First-principles data

Compound  Space group  System  Functional  ΔE vs. the undeformed cell [meV/atom]  Average in-plane stress (tensile positive) [GPa]
Y2CN2O2  P-3m1  +3% biaxial strain in the (0001) plane  DFT (r2SCAN)  15.45  5.871